Computed values

* InGaZnO4 with an amorphous structure, Ga atom (bonded to 5 O; 3.37 Å from the defect) at an O vacancy (charge +2; the missing O was bonded to 2 In and 1 Zn; nearest metals Zn at 2.1 Å, In at 2.2 Å, In at 2.4 Å, Ga at 3.1 Å and Ga at 3.4 Å): HSE06 on r2SCAN geometries (remark: such values missed their lab check; a learned potential made the glass; the sign means little, as η is near 1) quadrupole coupling C_Q of ⁷¹Ga -10.7 MHz